DFT results

Task: estimate the r2SCAN meta-GGA result for Sb substituting for Sn (site 3 of 4) in SnGeTe2 [Cm] (1 in 12).
Answer: a-axis length 7.917 angstrom, b-axis lattice constant 4.337 angstrom, c 28.40 angstrom, average nearest-neighbor distance at the 6-coordinate dopant site 3.166 angstrom and change in average atomic volume -0.336 %

Q: What does r²SCAN+D3(BJ)-ATM give for the (11-20) surface of Al1 C2 Ge1 Nb4 [P-6m2, no. 187] (film thickness 7.9 Å)?
A: The electronic DOS in a window of about ±0.2 eV centered on the Fermi energy is 0.572 states/eV per atom.

Q: What does optB86b-vdW give for a neutral Li antisite on the Ca site (8-fold site) in Ca3 Li4 N6 Si2 [C2/m, no. 12] (30-atom supercell, referenced to the pure elements) (remark: doubtful: it includes the strain energy of another functional's geometry)?
A: The energy of formation is 2.39 eV.

Task: estimate the HSE06 hybrid DFT result for the (100) surface of B1 Ge1 Na1 O4 [I-4, no. 82] (film thickness 7.2 Å).
Answer: conduction band minimum below the vacuum level 1.64 eV

Q: What does HSE06 hybrid DFT give for Al1 N4 Sc1 Y2 [I-4, no. 82]?
A: The calculated width of the largest electronic gap close to E<sub>F</sub> is 3.283 eV and the calculated electronic gap between occupied and empty levels is 3.283 eV.

Task: estimate the r²SCAN+rVV10 result for CrFe2Pd8 [C2/m] (remark: not the ground state).
Answer: electronic DOS in a window of about ±0.4 eV centered on the Fermi energy 0.824 states/eV per atom, spin polarization around the Fermi energy -6.77 % and largest single-site spin moment (m<sub>max</sub>) 3.545 μ_B

Task: estimate the r2SCAN meta-GGA result for C-site P in C1 In1 Sc3 [R-3m, no. 166] (site fraction 1/7).
Answer: electronic DOS in a window of about ±0.4 eV centered on the Fermi energy 0.264 states/eV per atom

Task: estimate the PET-OMAD-S (machine-learned potential) result for Sn substituting for W in WAlO4 [Cmmm] (1 in 4).
Answer: energy of substitution 1.57 eV